Simulation summary

compound	case	functional	mean Mg–O(water) bond distance [Å]	mean number of H-bonds donated by the solute to the outer waters	mean count of accepted hydrogen bonds from outer-sphere water
aqueous-phase [Mg(H<sub>2</sub>O)<sub>6</sub>]2+	singlet state, octahedral geometry	B3LYP-D4/C-PCM with 12 explicit outer waters	2.101	10.7	3.7